Simulation summary

With r²SCAN on HSE06 geometries, we obtain for Sn on Si's site next to a vacancy of O in alpha-quartz SiO2 (P3221) (charge -1, spin 1/2, about C1 symmetry, nucleus: O with 1 Si at 1.58 Å and 1 Sn at 2.02 Å, 2.02 Å from the atom with the most spin) a quadrupole coupling eQVzz/h of ¹⁷O of -4.16 MHz and a net spin on the atom (in its Voronoi cell) of 0.026 electrons.

Calculations on a nearest-neighbor v_{O}–C_{O} pair in HfO2 (hafnium dioxide) (Pca21) (charge -1, spin 1/2, on the O site with 3 Hf at a mean 2.10 Å and the O site with 4 Hf at a mean 2.18 Å, about C1 symmetry, nucleus: O with 4 Hf at 2.13 to 2.27 Å, 2.15 Å from the atom with the most spin) with r²SCAN on HSE06 geometries (remark: this charge is never the stable one; the electron may be partly the host's own) yield a quadrupole coupling eQVzz/h of ¹⁷O of -1.21 MHz and a net spin on the atom (in its Voronoi cell) of 0.017 electrons.

With r²SCAN on HSE06 geometries, we obtain for a nearest-neighbor v_{Al}–F_{O} pair in alpha-aluminium oxide (charge -1, spin 1/2, about C1 symmetry, nucleus: O with 3 Al at 1.87 to 1.94 Å, with the most spin) a quadrupole coupling eQVzz/h of ¹⁷O of -11.1 MHz and a net spin on the atom (in its Voronoi cell) of 0.693 electrons.

With r²SCAN on HSE06 geometries, we obtain for a nearest-neighbor v_{Zn}–v_{O} pair in InGaZnO4 (IGZO) (P2/m) (Ga and Zn ordered in rows, charge +1, spin 1/2, on the O site with 2 Ga and 2 Zn at a mean 1.99 Å, about C1 symmetry, nucleus: O with 3 In at 2.21 to 2.22 Å, with the most spin) a quadrupole coupling eQVzz/h of ¹⁷O of -9.20 MHz and a net spin on the atom (in its Voronoi cell) of 0.620 electrons.